Computed values

nonpolar o-phase (Pbcn) ZrO2 (001) film with 5 layers of metal ions and vacuum on both sides, indices in the a, b, c = 5.0, 5.6, 5.2 Å setting, adsorbate-free
functional: r2SCAN+rVV10
remark: not checked against measurements; the Pbcn crystal isn't quite a minimum
mean cation Bader charge in cation layer 1 (counted from the face with the higher vacuum level): 2.58 e
mean cation Bader charge in cation layer 2 (counted from the face with the higher vacuum level): 2.66 e
mean cation Bader charge in cation layer 3 (counted from the face with the higher vacuum level): 2.68 e
mean cation Bader charge in cation layer 4 (counted from the face with the higher vacuum level): 2.68 e
mean cation Bader charge in cation layer 5 (counted from the face with the higher vacuum level): 2.62 e

unsupported (112) nanosheet comprising 8 cationic layers of t-HfO2 (P42/nmc), both surfaces with 3 × (2 F in place of one O) per 36 Å² cell each, indexed to a 3.6 Å × 3.6 Å × 5.2 Å cell
functional: r2SCAN+rVV10
remark: not checked against measurements; the film left that phase as it relaxed, and what it became depends on the search
mean cation Bader charge in cation layer 1 (counted from the surface, mean of both faces): 2.73 e
mean cation Bader charge in cation layer 2 (counted from the surface, mean of both faces): 2.69 e
mean cation Bader charge in cation layer 3 (counted from the surface, mean of both faces): 2.68 e
mean cation Bader charge in cation layer 4 (counted from the surface, mean of both faces): 2.66 e